1. polar o-phase (Pca21) HfO2 (111) layer between two grounded V (111) contacts, 6-cation-plane slab, vanadium in the bcc structure strained in plane to fit the ferroelectric, abrupt interfaces, no domain walls, polarization taken relative to the cubic CaF2-type phase: r²SCAN+rVV10 (remark: this method missed its lab check; an electrode reconstructed; includes any change in the interface's bonding) change in electron barrier height on polarisation reversal (pointing away from the electrode minus towards it) -0.18 eV, effective screening length -0.024 angstrom
2. a shorted capacitor of polar (Pca21) Hf0.5Zr0.5O2 (001) between Rh(110) electrodes, 8 cation planes thick, ordered alloy, fcc Rh strained to fit the film, abrupt single-domain model, polarization counted from cubic fluorite: PBEsol with a finer k-mesh on r²SCAN+rVV10 geometries (remark: the same calculation in r2SCAN+rVV10 missed its lab check; includes any change in the interface's bonding) change in electron barrier height on polarisation reversal (pointing away from the electrode minus towards it) -0.40 eV
3. a shorted capacitor of polar (Pca21) Hf0.5Zr0.5O2 (001) between Ti-ended TiN(111) electrodes, 8 cation planes thick, ordered alloy, rock-salt TiN strained to fit the film, abrupt single-domain model, polarization counted from cubic fluorite, with Ru in place of the metal of the electrode's first plane at its top interface, at the top electrode: PBEsol with a finer k-mesh on r²SCAN+rVV10 geometries (remark: the same calculation in r2SCAN+rVV10 missed its lab check; includes any change in the interface's bonding) change in electron barrier height on polarisation reversal (pointing away from the electrode minus towards it) -1.24 eV
4. a shorted capacitor of wurtzite GaN (0001) between V(110) electrodes, 8 cation planes thick, bcc V strained to fit the film, single domain: spin-polarized r²SCAN+rVV10 on geometries relaxed without spin (remark: the same calculation in r2SCAN+rVV10 missed its lab check; an interface reacted; a band edge is near the Fermi level in r2SCAN+rVV10, so carriers may spill into the film; includes any change in the interface's bonding) change in electron barrier height on polarisation reversal (pointing away from the electrode minus towards it) -1.19 eV
5. wurtzite-phase GaN(0001) capacitor with RuO2-terminated SrRuO3(001) top and bottom electrodes shorted together, 8-cation-layer film, cubic perovskite SrRuO3 coherently strained to the film, monodomain: spin-polarized r²SCAN+rVV10 on geometries relaxed without spin (remark: the same calculation in r2SCAN+rVV10 missed its lab check; an electrode reconstructed; an interface reacted; includes any change in the interface's bonding) change in electron barrier height on polarisation reversal (pointing away from the electrode minus towards it) 1.25 eV
6. short-circuited MoSi2/o-HfO2/MoSi2 heterostructure (polar Pca2_1 phase, Si-terminated electrodes, all layers (001)-oriented), 8 cation planes thick, tetragonal MoSi2 strained to fit the film, abrupt single-domain model, polarization counted from cubic fluorite: PBEsol with a finer k-mesh on r²SCAN+rVV10 geometries (remark: the same calculation in r2SCAN+rVV10 missed its lab check; includes any change in the interface's bonding) change in electron barrier height on polarisation reversal (pointing away from the electrode minus towards it) -0.91 eV
7. shorted thin-film capacitor of wurtzite-structured Al0.75Y0.25N(0001) with Zr-terminated ZrN(111) as top and bottom electrodes, 8 cation layers thick, ordered alloy with minority cations in zigzag chains, rock-salt ZrN strained to match the film, abrupt interfaces, single domain: LDA on r²SCAN+rVV10 geometries (remark: the same calculation in r2SCAN+rVV10 missed its lab check; carriers spilled into the film in r2SCAN+rVV10, so barriers and fields reflect a pinned band edge, not the interface; includes any change in the interface's bonding) change in electron barrier height on polarisation reversal (pointing away from the electrode minus towards it) -1.56 eV
8. IrAl(110)/Pca2_1-Hf0.5Zr0.5O2(001)/IrAl(110) heterostructure under short-circuit boundary conditions, idealized single-domain stack with sharp interfaces, ordered alloy film of 8 cation planes, its in-plane lattice imposed on IrAl (CsCl prototype), polarization taken as the change from cubic fluorite: r²SCAN+rVV10 (remark: this method missed its lab check; includes any change in the interface's bonding) change in electron barrier height on polarisation reversal (pointing away from the electrode minus towards it) -0.27 eV, effective screening length -0.021 angstrom